Computed values

monoclinic Hf11N15 [C2/m, #12], (10-3)-oriented surface by r²SCAN => work function 5.1 eV
triclinic In3TaO7 [P-1, #2] by HSE => theoretical least direct gap 3.10 eV, theoretical band gap with spin-orbit coupling 3.09 eV